Calculated properties

| Compound | Case | Theory | Computed band gap [eV] |
|---|---|---|---|
| AsSbSeTe2 | ultrathin sheet | LDA (VWN) | 0.61 |